First-principles data

transition-state theory on optB88-vdW//r2SCAN+rVV10 (no better than guessing on published processes) gives the initial uptake of dichlorobis(cyclopentadienyl)hafnium after the inhibitor (dimethylamino)trimethylsilane (100 Pa; a layer with a one-molecule gap in each cell wherever it stays) on clean W(110) vs. amorphous SiO<sub>2</sub> with 4.1 OH/nm² (precursor partial pressure 10 Pa) (remark: r2SCAN+rVV10 missed its lab check on sticking probabilities; first steps on ideal surfaces, not a film's selectivity; one patch of a glass that a learned potential made; the limits are for a further step that takes 1 s or no time; the reference surface relaxed to a lower form; the slab has a lower form; this approach missed its lab check on selectivity; uptake on SiO2 may be too high; uptake on W(110) may be too high) a lower limit of log10 of the uptake rate on W(110) over that on SiO2 (250 °C) of 8.2 and a upper limit of log10 of the uptake rate on W(110) over that on SiO2 (250 °C) of 10.0.